C₄H₅N₉Zn (space group P2₁/c) / r2SCAN+rVV10 / hole DOS effective mass: 9.0 mₑ / effective density of states at the valence band edge at room temperature: 6.8e+20 cm^-3 / ΔE(VB1–VB2): 0.00 eV
ZrS (space group P4/nmm) / HSE06 / calculated VBM–CBM gap: 0.0 eV [lab value: ZrS (NaCl type, Fm-3m): band gap = 0 eV (a metal, no gap)]